Computed values

hybrid DFT (HSE06) run on interstitial hydrogen near the SiO2/Si(110) heterointerface, site in a-SiO2 at 4.4 Å from interface no. 1, bound to 1 O in the +1 state and to 1 Si in the -1 state (remark: one site in one model; one charge is only metastable; its rebonding leaves an atom further out short of a bond; this method missed its lab check) finished: transition level above valence band of Si (0/-1) = -0.43 eV, transition level below conduction band of Si (0/-1) = 1.56 eV, transition level above valence band of amorphous SiO2 (0/-1) = 3.11 eV, transition level below conduction band of amorphous SiO2 (0/-1) = 4.36 eV
DFT (r2SCAN) run on O-decorated regular Si-Si bond near the Si4O5N2/Si(001) interface, 0.1 Å into the a-Si4O5N2 from interface 2 (remark: one site in one model; one charge is only metastable; the defect moves or rebonds away from this site; the same calculation in HSE06 missed its lab check) finished: transition level above valence band of Si (+2/0) = -0.64 eV, transition level above valence band of Si (+1/0) = -1.18 eV
DFT (r2SCAN) run on S substituting for Si near the interface between Si3N4 and Si(001), depth in Si = 3.3 Å, relative to interface 1 (remark: one site in one model; one charge is only metastable; the same calculation in HSE06 missed its lab check) finished: transition level above valence band of Si (+1/0) = 0.81 eV
HISS run on interstitial O near the interface of HfO2/SiO2 on Si(001), 0.8 Å deep in the Si from interface 1, upper Si(001) surface facing SiO2, bonds to 2 Si at charge 0 vs. 2 Si at charge -2 (remark: one site in one model; the defect moves or rebonds away from this site; not converged with the cell's size; its depth differs with its charge; the same calculation in HSE06 missed its lab check) finished: transition level above valence band of Si (0/-2) = 1.25 eV
DFT (r2SCAN) run on Si monovacancy near the interface between Al2O3 and Si(001), 4.6 Å into the Si from interface 2, the lower (001) face of Si against Al2O3, at a site bonded to 4 Si (remark: one site in one model; a nearby site is lower; a lower state of another sort isn't counted; not converged with the cell's size; the same calculation in HSE06 missed its lab check) finished: transition level above valence band of Si (-1/-2) = 0.55 eV
DFT (r2SCAN) run on interstitial H near the interface of HfO2 on Si(001), 0.7 Å into the amorphous HfO2 from interface 1, the upper (001) face of Si against HfO2, bonded to 1 O at charge +1, bonded to 1 Hf + 1 Si at charge -1 (remark: one site in one model; one charge is only metastable; its rebonding leaves an atom further out short of a bond; the same calculation in HSE06 missed its lab check) finished: transition level above valence band of Si (0/-1) = -0.11 eV